Computed values

VMnCoGe [P4mm] by BLYP+SOC => computed E_g 0.00 eV
CsRbOsO4 [C2] by GGA-PBEsol => relative energy vs. the I4̄ ordering with 100% heteroatomic pairs -0.127 meV per atom
MnFe2Ni [P4/mmm], -0.8% biaxial strain in the (001) plane by MACE-MPA-0 (machine-learned potential) => E(ε) − E(0) 1.307 meV per atom, average in-plane stress (σ_xx + σ_yy)/2 (tensile > 0) -2.350 GPa
NiCu₃Al [I4mm], 2.5 GPa by EAM (force field) (remark: doubtful: it relaxed to a cell whose proportions differ from the given one's by over 8%) => average volume per atom 12.6 Å3/atom
Zr2CrAg [P4/mmm] by PBEsol+DMFT => largest paramagnetic-state d-shell local moment at long times 0.552 μ_B, max. instantaneous d moment 2.002 μ_B, mass enhancement m*/m 1.243
SnSiO₄ [Pmmm] by PBE0 => computed minimum direct energy gap 4.319 eV
chalcopyrite MgSiP2 [I-42d], +1% uniaxial strain along [100], other dimensions held by WC => computed minimum direct energy gap 1.215 eV [measured: unstrained MgSiP2 (chalcopyrite, I-42d): band gap = 2.03 eV]
RbNaCu₄Cl₄I₂ [Pm] by r²SCAN => ΔE_f -1.01 eV atom⁻¹
Zn₅S₄Te [I4̄] by HSE06 => a-axis length 8.796 Å, lattice constant c 5.569 Å, density 4.491 g/cm^3, average nearest-neighbor distance 2.381 Å
UCu2Si2 [P4/nmm] by HSE06 (remark: doubtful: it includes the strain energy of another functional's geometry) => ΔE_f -0.47 eV atom⁻¹
Ni₇Zn [Fm3̄m] by r²SCAN => mean density of states in a window of roughly ±0.2 eV centred on E_F 0.988 states/eV per atom, spin polarization P close to the Fermi level -67.40 %, highest spin magnetic moment among all atomic sites 0.751 μ_B
TiSb3P [Pm] by LDA => average volume per atom 22.7 Å3/atom